{"formula": "rhombohedral CaCN2(11-20) covered by cubic GaAs(110), fit 2", "xc": "r2SCAN+rVV10 with HSE06 band edges", "valence-band edge of GaAs above that of CaCN2 [eV]": 1.96, "conduction-band edge of GaAs above that of CaCN2 [eV]": -1.59}
{"formula": "trigonal BaMg2Bi2(0001) covered by cubic CaO(100), fit 2", "xc": "r2SCAN+rVV10 with HSE06 band edges", "valence-band edge of CaO above that of BaMg2Bi2 [eV]": -3.11, "conduction-band edge of CaO above that of BaMg2Bi2 [eV]": 1.63}
{"formula": "Fm-3m RbBr(100) on P63/mmc K3P(0001)", "xc": "r2SCAN+rVV10 with HSE06 band edges", "valence-band edge of RbBr above that of K3P [eV]": -4.07, "conduction-band edge of RbBr above that of K3P [eV]": 0.419}
{"formula": "tetragonal Sr2ZnN2(001) covered by tetragonal GeO2(100)", "xc": "r2SCAN+rVV10 with HSE06 band edges", "valence-band edge of GeO2 above that of Sr2ZnN2 [eV]": -3.96, "conduction-band edge of GeO2 above that of Sr2ZnN2 [eV]": -1.84}
{"formula": "rhombohedral KBrO3(11-20) covered by TiO2(100) [P42/mnm]", "xc": "r2SCAN+rVV10 with HSE06 band edges", "valence-band edge of TiO2 above that of KBrO3 [eV]": 1.01, "conduction-band edge of TiO2 above that of KBrO3 [eV]": -0.403}
{"formula": "F-43m GaSb(100) on Fm-3m LaP(100)", "xc": "r2SCAN+rVV10 with HSE06 band edges", "valence-band edge of GaSb above that of LaP [eV]": 0.587, "conduction-band edge of GaSb above that of LaP [eV]": 1.13}
{"formula": "cubic HfO2(110) covered by orthorhombic BaMgF4(010)", "xc": "r2SCAN+rVV10 with HSE06 band edges", "valence-band edge of BaMgF4 above that of HfO2 [eV]": -3.82, "conduction-band edge of BaMgF4 above that of HfO2 [eV]": 0.209}
{"formula": "Fm-3m CaF2(110) on Pa-3 SrN2O6(110)", "xc": "r2SCAN+rVV10 with HSE06 band edges", "valence-band edge of CaF2 above that of SrN2O6 [eV]": -0.928, "conduction-band edge of CaF2 above that of SrN2O6 [eV]": 2.78}